Simulation summary

1. low-density amorphous InGaZnO4 (5.53 g/cm³), O atom (bonded to 2 Ga and 1 Zn at 1.82 to 1.91 Å), defect-free, quenched sample 2: DFT (r2SCAN) (remark: such values missed their lab check; a learned potential made the glass) quadrupole coupling C_Q of ¹⁷O 4.93 MHz, field-gradient asymmetry η 0.44